DFT results

When a Ga atom (bonded to 5 O; 3.88 Å from the defect) at interstitial H (charge -1; as H on metal; nearest metals Ga at 1.6 Å, Zn at 1.8 Å, Ga at 2.9 Å, In at 3.0 Å and Ga at 3.2 Å) in a-InGaZnO4 is calculated with DFT (r2SCAN) (remark: such values missed their lab check; a learned potential made the glass; usually not the lowest form at this charge; the sign means little, as η is near 1), the ⁷¹Ga C_Q is 10.1 MHz and the asymmetry parameter η of the electric field gradient tensor is 0.99.